DFT results

Formula; Space group; System; Method; Result
SrCdAl3; I-4m2; (101) surface; r²SCAN; γ_surf 1.0 J m⁻²
BaO₉Ti₄; Pmmn; -; DD-RSH-CAM with spin-orbit coupling; calculated smallest vertical gap relative to the band gap Eg, both from DD-RSH-CAM 0.26 eV
AgTe₂Y; P-42₁m; Te vacancy (VTe); the study of a defect (r²SCAN+rVV10, against HSE06's band edges); energy of formation of the defect with the Fermi energy at the gap centre, in the growth limit that favours it 2.78 eV
(21-3) Pt₆Si₅ surface; P2₁/m; -; RPBE; γ_surf 1.2 J m⁻²